Compound  Symmetry  System  Method  Remark  Maximum zone-center phonon frequency (no LO-TO splitting) [cm⁻¹]
monoclinic Tl3Sr2BaS3Cl3  Cm  (001) in-plane biaxial strain of +2%  PBEsol  without LO-TO splitting  209